Simulation summary

Task: estimate the r²SCAN+rVV10 result for the reaction Hf-O + H2S → Hf-SH + H-O of one molecule with one Hf-O bond in non-crystalline HfSiO4 (at one 2.07 Å bond picked as typical, with the attacked Hf bonded to 6 O, and the leaving O to 1 Si and 2 Hf at angles of 100° and 141° to the bond, with the molecule beside it, before it reacts) (remark: a learned potential made the glass).
Answer: net Bader charge of the hafnium atom under attack 2.67 e, net atomic charge of the leaving O from Bader analysis -1.44 e, Bader charge of the molecule-derived S 0.16 e and QTAIM charge of the transferred H atom -0.08 e